1. gas-phase dissociative ionization e⁻ + SiMe(OSiH3) → SiMe + SiH3O⁺ (rearranged) + 2 e⁻: r²SCAN-D4//ωB97X-D3(BJ) (remark: not checked against measurements) thermochemical threshold energy at 0 K 11.54 eV
2. (Mg, Ta) co-doped rutile TiO$_{2}$ with 1 Mg and 2 Ta on Ti sites in 8 formula units, energetically preferred among the configurations studied, free of stress, space group No. 44 (Imm2), a ≤ b (ideal rutile host axes): LDA (remark: not checked against measurements; functionals disagree on how polar it is; the cell is polar, so this may be a frozen ferroelectric's response; undoped rutile TiO2 comes out much too soft; includes local shifts around the defects) ionic polarization from formal charges 3.0 μC/cm²
3. polar o-ZrO$_{2}$ with 12.5% of the cations replaced by Ti, (001)-oriented film, ε = -2% (biaxial), one Zr$_{28}$Ti$_{4}$O$_{64}$ special quasirandom structure, monodomain, x1 along the long cell axis, x3 along P referenced to fluorite: r²SCAN+rVV10 clamped-ion piezoelectric constant e33 0.70 C/m², internal-strain part of the piezoelectric constant e33 -1.86 C/m², clamped-ion elastic constant C33 436 GPa
4. tetragonal copper dialuminide (CuAl$_{2}$) (No. 140), zinc incorporated on the aluminum sublattice (Zn$_{\mathrm{Al}}$): r2SCAN Bader charge of Zn -0.07 e, magnetic moment of Zn 0.0 μB, relaxation volume -0.8 Å³, shortest Zn-Cu distance 2.57 Å, shortest Zn-Al distance 2.70 Å
5. amorphous In-Ga-Zn-O (In:Ga:Zn = 4:2:3), O atom (neighbours In at 2.05 Å (which has 4 O), In at 2.07 Å (6 O), In at 2.10 Å (5 O); 2.6 Å from the defect) at an O vacancy (charge 0; the missing O was bonded to 1 In, 1 Ga and 1 Zn; nearest metals Ga at 1.5 Å, Zn at 1.6 Å, In at 2.1 Å, In at 3.2 Å and In at 3.4 Å), broadening width 1 eV, energies corrected to reproduce the experimental peak in ZnO: r²SCAN with a full core hole (remark: such values missed their lab check; a learned potential made the glass) onset of the O K-edge absorption (where the cross-section reaches 0.25 Mb) 531.19 eV, centroid of the O K-edge absorption (over 528 to 548 eV) 538.46 eV, peak energy of the O K-edge absorption (1st of 4 peaks) 532.6 eV, peak energy of the O K-edge absorption (2nd of 4 peaks) 536.0 eV, peak energy of the O K-edge absorption (3rd of 4 peaks) 538.0 eV, peak energy of the O K-edge absorption (4th of 4 peaks) 547.2 eV
6. single interstitial Cu atom in a-Ta$_{50}$Si$_{20}$N$_{30}$, largest-void insertion with ionic relaxation, mean of the per-site values: PBEsol on r²SCAN geometries (remark: not checked against measurements; a learned potential made the glass) solution energy (against bulk Cu) 0.45 eV
7. the gas-phase dissociative electron attachment e⁻ + SiCl(NMe2) → SiCl⁻ + NMe2: CCSD(T)//ωB97X-D3(BJ) (remark: not checked against measurements) thermochemical threshold energy at 0 K 2.87 eV
8. cubic trinickel aluminide (Ni$_{3}$Al) (No. 221), interstitial oxygen atom (O$_{\mathrm{i}}$), P_H$_{2}$O = P_H$_{2}$ = 1 bar, solid solution only, compounds not considered: PBEsol on rescaled r²SCAN geometries (remark: not checked against measurements; run without spin, though r2SCAN would give the crystal moments) log10 of the solubility in O atoms per host atom (100 °C) -30.0, log10 of the solubility in O atoms per host atom (400 °C) -17.6, log10 of the solubility in O atoms per host atom (800 °C) -11.7
9. CH$_{3}$Cl* dissociation to CH$_{3}$* + Cl* on the CoSi$_{2}$(110) surface exposing both Co and Si: r²SCAN+rVV10//rev-vdW-DF2 (remark: the same calculation in rev-vdW-DF2 missed its lab check) activation barrier from the adsorbed reactant 1.02 eV, energy of the transition state relative to the gas-phase reactant 0.40 eV
10. gas-phase reaction Sc(NHMe)3 → ScH(NHMe)2 + HN=CH2: transition-state theory on r²SCAN-D4//PBE0-D3(BJ) (remark: not checked against measurements; the saddle lies below the separated products) log10 of the high-pressure rate constant in s⁻¹ (200 °C) -6.1, log10 of the high-pressure rate constant in s⁻¹ (300 °C) -1.8, log10 of the high-pressure rate constant in s⁻¹ (400 °C) 1.1
11. CH$_{2}$CNHCH on the (0001) surface of ruthenium: rev-vdW-DF2 net Bader charge on the adsorbate -0.62 e, work function change on adsorption (one adsorbate per 1.02 nm²) -0.85 eV, highest harmonic wavenumber of the adsorbate 3310 cm-1
12. elementary step Ti(CH$_{3}$CH(CH$_{3}$)OH)(NH)* → Ti(NH)* + CH$_{3}$CH(CH$_{3}$)OH* over N–Ti-terminated TiN(100): RPBE//rev-vdW-DF2 activation barrier from the adsorbed reactant 0.76 eV